DFT results

Compound & Theory & Remark & Result \\
\hline
amorphous H40C26Si20N14 at 2.172 g/cm³ & r2SCAN+rVV10 & a learned potential made the glass & tensile modulus 136 GPa; average number of nearest neighbors per atom 3.65; mean bond length 1.766 Å; E$_{form}$ -0.263 eV/atom; pressure 2.4 GPa \\
glassy Sn$_{19.2}$In$_{17}$O$_{63.8}$ & r2SCAN with HSE06's shift & a learned potential made the glass & index of refraction at 633 nm 2.108 \\
glassy Hf–La–W–O (18.5 at.% Hf, 7.5 at.% La, 6.5 at.% W and 67.6 at.% O) & r2SCAN meta-GGA & a learned potential made the glass & low-frequency dielectric constant 18.0 \\
glassy Y–Ta–Ti–Sc–O (15.8 at.% Y, 8.4 at.% Ta, 7.7 at.% Ti, 3.2 at.% Sc and 64.9 at.% O) & r2SCAN meta-GGA & a learned potential made the glass & low-frequency dielectric constant 22.9 \\
amorphous Ge38Ga19Se43 & r2SCAN+rVV10 & a learned potential made the glass & gravimetric density 4.910 g/cm^3; tensile modulus 42.4 GPa; average number of nearest neighbors per atom 3.35; mean bond length 2.482 Å; E$_{form}$ -0.239 eV/atom \\
glassy In–Hf–Zr–O (24.3 at.% In, 9 at.% Hf, 4.1 at.% Zr and 62.6 at.% O) & r2SCAN meta-GGA & a learned potential made the glass & low-frequency dielectric constant 17.4 \\
glassy Hf–Si–Nb–Ta–O (19.6 at.% Hf, 5.5 at.% Si, 4.8 at.% Nb, 2.3 at.% Ta and 67.8 at.% O) & r2SCAN+rVV10 & a learned potential made the glass & gravimetric density 7.326 g/cm^3; tensile modulus 115 GPa; average coordination number of the cations 5.77; mean bond length 2.019 Å; E$_{form}$ -3.38 eV/atom \\
glassy GeTeSe (atomic ratio Ge:Te:Se = 43:39:18) & r2SCAN with HSE06's shift & a learned potential made the glass & index of refraction at 1550 nm 4.196 \\
glassy Sn$_{24.3}$In$_{7.7}$Ga$_{3.2}$O$_{64.9}$ & r2SCAN+rVV10 & a learned potential made the glass & gravimetric density 6.579 g/cm^3; tensile modulus 130 GPa; average coordination number of the cations 5.78; mean bond length 2.075 Å; E$_{form}$ -1.77 eV/atom \\
glassy GeAsSe (atomic ratio Ge:As:Se = 35:30:35) & r2SCAN with HSE06's shift & a learned potential made the glass & index of refraction at 1550 nm 3.530 \\
amorphous In53Zn40Ge7 oxide & r2SCAN with HSE06's shift & a learned potential made the glass & index of refraction at 633 nm 2.106 \\
melt-quenched amorphous CoFeP (atomic ratio Co:Fe:P = 64:11:25) & r2SCAN meta-GGA & a learned potential made the glass & gravimetric density 7.757 g/cm^3; average number of nearest neighbors per atom 11.7; mean bond length 2.478 Å; E$_{form}$ -0.171 eV/atom \\
glassy BC:H (15 at.% B, 61 at.% C and 24 at.% H, 2.814 g/cm3) & r2SCAN with HSE06's shift & a learned potential made the glass; this method failed a lab check: refractive index & index of refraction at 633 nm 2.613 \\
amorphous Sn56Zn23In21 oxide & r2SCAN meta-GGA & a learned potential made the glass & low-frequency dielectric constant 14.7 \\
glassy GeTeSe (atomic ratio Ge:Te:Se = 16:11:73) & r2SCAN meta-GGA & a learned potential made the glass & low-frequency dielectric constant 9.79 \\
glassy Hf–Al–Sr–O–N (29.7 at.% Hf, 6.5 at.% Al, 1.9 at.% Sr, 44 at.% O and 18 at.% N) & r2SCAN with HSE06's shift & a learned potential made the glass & calculated E$_{Tauc}$ 3.87 eV; index of refraction at 633 nm 2.232 \\
amorphous Al60Zr29La11 oxide & r2SCAN with HSE06's shift & a learned potential made the glass & calculated E$_{Tauc}$ 5.52 eV; index of refraction at 633 nm 1.899 \\
amorphous Si57B37Ge6 oxide & r2SCAN meta-GGA & a learned potential made the glass & low-frequency dielectric constant 3.70 \\
glassy AsTeSe (atomic ratio As:Te:Se = 48:12:40) & r2SCAN meta-GGA & a learned potential made the glass & low-frequency dielectric constant 15.2 \\
glassy GeAsTeSe (atomic ratio Ge:As:Te:Se = 47:14:31:8) & r2SCAN+rVV10 & a learned potential made the glass & gravimetric density 5.194 g/cm^3; tensile modulus 30.0 GPa; average number of nearest neighbors per atom 3.09; mean bond length 2.579 Å; E$_{form}$ 0.0521 eV/atom \\
glassy Ta–La–Si–O (22.6 at.% Ta, 5.8 at.% La, 2.1 at.% Si and 69.5 at.% O) & r2SCAN with HSE06's shift & a learned potential made the glass & calculated E$_{Tauc}$ 4.75 eV; index of refraction at 633 nm 2.080 \\
glassy GeSe (atomic ratio Ge:Se = 45:55) & r2SCAN meta-GGA & a learned potential made the glass & low-frequency dielectric constant 18.4 \\
glassy In–Al–Zn–O (28.8 at.% In, 8.9 at.% Al, 2.8 at.% Zn and 59.4 at.% O) & r2SCAN+rVV10 & a learned potential made the glass & gravimetric density 6.159 g/cm^3; tensile modulus 116 GPa; average coordination number of the cations 5.33; mean bond length 2.086 Å; E$_{form}$ -2.08 eV/atom \\
amorphous Ge38S38Te24 & r2SCAN with HSE06's shift & a learned potential made the glass; this method failed a lab check: Tauc gap, between like materials & calculated E$_{Tauc}$ 0.968 eV \\
glassy Hf–Zr–Al–O (12.9 at.% Hf, 12.6 at.% Zr, 9.4 at.% Al and 65.1 at.% O) & r2SCAN+rVV10 & a learned potential made the glass & gravimetric density 6.493 g/cm^3; tensile modulus 141 GPa; average coordination number of the cations 5.85; mean bond length 2.045 Å; E$_{form}$ -3.57 eV/atom \\
glassy GeSbTeS (atomic ratio Ge:Sb:Te:S = 31:17:45.2:6.8) & HSE06 hybrid DFT & a learned potential made the glass & calculated E$_{gap}$ (excl. tail states) 1.28 eV \\
glassy Si–Ti–Ca–O (21.8 at.% Si, 7.7 at.% Ti, 5.6 at.% Ca and 64.8 at.% O) & r2SCAN+rVV10 & a learned potential made the glass & gravimetric density 2.744 g/cm^3; tensile modulus 70.3 GPa; average coordination number of the cations 4.57; mean bond length 1.861 Å; E$_{form}$ -3.10 eV/atom \\
glassy Zr–Hf–O–N (23.6 at.% Zr, 13.3 at.% Hf, 41.6 at.% O and 21.5 at.% N) & r2SCAN+rVV10 & a learned potential made the glass & gravimetric density 7.120 g/cm^3; tensile modulus 149 GPa; average coordination number of the cations 6.09; mean bond length 2.144 Å; E$_{form}$ -2.95 eV/atom \\
glassy GeSiTe (atomic ratio Ge:Si:Te = 50:13:37) & r2SCAN with HSE06's shift & a learned potential made the glass & index of refraction at 1550 nm 4.468 \\
glassy GaGeSe (atomic ratio Ga:Ge:Se = 29:13:58) & r2SCAN meta-GGA & a learned potential made the glass & low-frequency dielectric constant 12.0 \\
glassy Al–Zr–Sc–O (24.6 at.% Al, 10.6 at.% Zr, 2.7 at.% Sc and 62.1 at.% O) & r2SCAN+rVV10 & a learned potential made the glass & gravimetric density 4.000 g/cm^3; tensile modulus 142 GPa; average coordination number of the cations 5.21; mean bond length 1.945 Å; E$_{form}$ -3.39 eV/atom \\
glassy Hf–Mg–La–O (27.3 at.% Hf, 6.8 at.% Mg, 1.8 at.% La and 64.1 at.% O) & r2SCAN+rVV10 & a learned potential made the glass & gravimetric density 8.508 g/cm^3; tensile modulus 140 GPa; average coordination number of the cations 6.22; mean bond length 2.118 Å; E$_{form}$ -3.63 eV/atom \\